Computed values

formula  space group  case  theory  remark  result
ordered MnP0.5As0.5  Pmn21, #31  +3% biaxial strain parallel to (001)  PBE  doubtful: the average over energy may be far from the value at the Fermi level itself, and can even change the other way  density of states within about 0.2 eV of the Fermi level 0.578 states/eV per atom
Cu2CdO4  Fd-3m, #227  -  LDA  -  volume 10.9 Å³ per atom